Q: What does r2SCAN+SOC give for tetragonal HfZr₂Zn₃ (P4/mmm) (remark: doubtful: it includes the strain energy of another functional's geometry)?
A: The ΔEf is -0.30 eV atom⁻¹.

Task: estimate the r2SCAN meta-GGA result for orthorhombic Ca₂Pb (100) (Pnma) (7.4 Å slab) (remark: doubtful: it includes the strain energy of another functional's geometry).
Answer: surface formation energy 0.64 J/m^2

Task: estimate the HSE06 hybrid DFT result for a neutral tellurium self-interstitial in monoclinic ordered PdTe₁.₅Se₀.₅ (P2₁) (24-atom cell, chemical potentials of the pure elements) (remark: doubtful: it includes the strain energy of another functional's geometry).
Answer: E_form 2.02 eV

Q: What does HSE06 hybrid DFT give for Ti5SiO12 (P1) (remark: doubtful: it includes the strain energy of another functional's geometry)?
A: The ΔH_mix relative to SiO₂ (C2/c) and TiO₂ (C2/c) is 3.489 meV per atom.

Task: estimate the PBEsol+DMFT result for elpasolite-type K₂LiFeF₆.
Answer: largest long-lived d-shell local moment in the paramagnetic state 4.801 Bohr magnetons and largest unscreened (instantaneous) d-shell local moment 4.819 Bohr magnetons

Q: What does HSE06 hybrid DFT give for the (010) surface of Ag2Te2S (C2/m) (8.5 Å film)?
A: The density of states N(E) averaged over approximately EF ± 0.2 eV is 0.287 states/eV per atom.

Q: What does PBEsol+SOC give for BaCe2ZnS5 (I4/mcm) (remark: doubtful: the moment doesn't fit the electron count, so bands are partly filled on this k-mesh)?
A: The largest on-site spin moment is 0.880 Bohr magnetons and the largest orbital moment magnitude on any atom is 0.754 Bohr magnetons.

Task: estimate the DFT-LDA result for monoclinic RuP₄ (remark: doubtful: it includes the strain energy of another functional's geometry).
Answer: ΔEf -0.51 eV atom⁻¹

Task: estimate the r2SCAN+D3(BJ)-ATM result for S substituting for P (next to 4 In) in In2Al3P5 (I-4m2) (1 in 25).
Answer: substitutional energy 0.27 eV

Task: estimate the r2SCAN+rVV10 result for hafnium on the calcium site in orthorhombic Ca₂Pd₂Si (Fdd2) (site fraction 1/12) (remark: doubtful: it includes the strain energy of another functional's geometry).
Answer: substitutional energy 1.50 eV

Task: estimate the DFT (PBEsol) result for selenium at a substitutional site in cubic Te (Pm-3m) (site fraction 1/64).
Answer: substitutional energy 0.13 eV

Task: estimate the HISS+SOC result for a thin (010)-oriented layer of Sr₂ScSbO₆ (~11 Å thick, outermost O replaced by S).
Answer: IP 7.49 eV

Task: estimate the HSE06+D3(BJ) result for arsenic on the selenium site (site 1 of 2) in monoclinic CuSe₂Br (P2₁/c) (site fraction 1/16).
Answer: calculated HOMO-LUMO gap 0.965 eV, cell spin magnetic moment 1 Bohr magnetons and largest on-site spin moment 0.282 Bohr magnetons

Q: What does OFR2 give for S substituting for C in TiNb3CN3 (Pm-3m) (1 in 4)?
A: The density of states N(E) averaged over approximately EF ± 0.4 eV is 0.425 states/eV per atom.

Q: What does HLE16 give for Ge4SeTe2S (Cm)?
A: The average electron effective mass is 0.20 m₀.

Q: What does r2SCAN meta-GGA give for a neutral Al vacancy (site 2 of 2) in InGaAlAs3 (C2) (36-atom cell)?
A: The average displacement of first-nearest-neighbor atoms away from the defect site is -0.154 Å and the maximum change in position of a host atom is 0.209 Å.